| compound | space group | system | functional | theoretical largest E_g near the Fermi energy [eV] | theoretical gap between the highest occupied and lowest unoccupied levels [eV] |
|---|---|---|---|---|---|
| GaAl5PAs5 | No. 146 | neutral arsenic vacancy (VAs) (site 3 of 3), simulation box of 24 atoms | r²SCAN | 0.882 | 0.000 |